Crystal  Case  Method  Remark  Minimum bond distance r_min(N–C) [Å]  Largest bond length d(N–C) [Å]  Bond distance R(N–Hf) [Å]  Bond distance R(N–Mg) [Å]  Perpendicular height above the outermost heavy atom of the adsorbate-free substrate [Å]
α-cristobalite SiO2(101) with 4.9 single silanols per nm²  N atom (in C6H18HfMgN3O; bonded to 2 C, Hf and Mg) of the adsorbed product of the step Mg-O-H* + Hf(NMe2)4 → Mg-O-Hf(NMe2)3* + HNMe2 (earlier: MgCp2 binds at O-H and loses Cp as CpH, then H2O replaces the grafted group's Cp with OH, releasing CpH), coverage 0.61 per nm²  r²SCAN+rVV10  the product may have lower forms  1.46  1.47  2.15  2.19  2.7